Calculated properties

formula & symmetry & method & volume [A^3/atom] \\
\hline
BBr2Cd2O3Rb & R32, No. 155 & hybrid DFT (HSE06) & 27.8 \\